DFT results

When TlCs2SbBr6 [P2_1/c, #14] is calculated with r2SCAN+rVV10, the band centre from the valence band top (filled shells, Sb 5s) is -8.41 eV, the electrons per atom (filled shells, Sb 5p) is 2.1, the electrons per atom (filled shells, Br 4p) is 5.5 and the band centre from the valence band top (filled shells, Br 4p) is -2.74 eV. When Bi2InNaFr2 [Ibam, #72] is calculated with r2SCAN+rVV10, the band centre from the valence band top (filled shells, Bi 6p) is -1.30 eV. When ZnBaSiS4 [Fdd2, #43] is calculated with r2SCAN+rVV10, the band centre from the valence band top (filled shells, S 3p) is -1.87 eV. When PaBaK2Te4 [P2/m, #10] is calculated with r2SCAN+rVV10, the band centre from the valence band top (filled shells, Pa 5f) is -0.66 eV, the electrons per atom (filled shells, Te 5s) is 1.7, the band centre from the valence band top (filled shells, Te 5s) is -10.41 eV, the electrons per atom (filled shells, Te 5p) is 4.9 and the band centre from the valence band top (filled shells, Te 5p) is -2.01 eV. When Rb2Pd4U6S17 [P4/mnc] is calculated with DFT-r2SCAN, the band centre from the valence band top (filled shells, U 5f) is -0.98 eV, the electrons per atom (filled shells, S 3p) is 4.4 and the band centre from the valence band top (filled shells, S 3p) is -3.15 eV. When Cm4Po3S4 [C2/m] is calculated with r2SCAN+rVV10, the band centre from the valence band top (filled shells, S 3p) is -2.64 eV. When Ca3LaAs3 [P213] is calculated with r2SCAN+rVV10, the band centre from the valence band top (filled shells, As 4p) is -1.60 eV. We ran r2SCAN+rVV10 on U3NaRb3Se8 [C2/m, #12] and found that its band centre from the valence band top (filled shells, Se 4p) is -2.43 eV. We ran DFT-r2SCAN on Ga2SeS2 [Cc] and found that its band centre from the valence band top (filled shells, S 3p) is -2.55 eV. When AgLaSrS3 [Pnma, #62] is calculated with r2SCAN+rVV10, the band centre from the valence band top (filled shells, S 3p) is -2.05 eV. When RbLiSnS2 [C2/m] is calculated with r2SCAN+rVV10, the band centre from the valence band top (filled shells, S 3p) is -2.02 eV. We ran DFT-r2SCAN on Mo4InS8 [F-43m, #216] and found that its band centre from the valence band top (filled shells, S 3p) is -3.67 eV. We ran r2SCAN+rVV10 on AlRb3As2 [Ibam, #72] and found that its band centre from the valence band top (filled shells, As 4p) is -1.44 eV. When TiTl2RbI6 [P1, #1] is calculated with r2SCAN+U+rVV10, the band centre from the valence band top (filled shells, Ti 3d) is -1.71 eV, the electrons per atom (filled shells, I 5p) is 5.4 and the band centre from the valence band top (filled shells, I 5p) is -1.69 eV. We ran r2SCAN+rVV10 on Sn2CdBeAs4 [I-42m, #121] and found that its band centre from the valence band top (filled shells, As 4s) is -10.90 eV, its electrons per atom (filled shells, As 4p) is 3.8 and its band centre from the valence band top (filled shells, As 4p) is -2.75 eV. When ordered GeSe0.5S0.5 [R3m, #160] is calculated with r2SCAN+rVV10, the band centre from the valence band top (filled shells, S 3p) is -4.18 eV.